crystal; space group; case; functional; remark; directionally averaged hole effective mass (harmonic mean) [m_e]
tetragonal TiSnSe4; I-4; 1 + 1 superlattice; PW91; -; 0.686
orthorhombic NaLiBi2Te4; Pmma; 2 + 2 superlattice; PBEsol; doubtful: differences from other cells or methods may come from unequal k-meshes, smearings or other settings; 0.543